Calculated properties

| formula | symmetry | measured | functional | result |
|---|---|---|---|---|
| MnSbO3H | Cc, No. 9 | - | r²SCAN+U | largest atomic magnetic moment 4.15 μB; E(lowest non-FM order) − E(FM) -16 meV per magnetic atom |
| lithium iron(III) oxide | Pnnm, No. 58 | LiFeO2 (tetragonal, I41/amd): ordered moment 4.5 μB (for Fe, 77 K) | r²SCAN+U | largest atomic magnetic moment 3.94 μB; magnetization 0.00 T; E(lowest non-FM order) − E(FM) -199.7 meV per magnetic atom |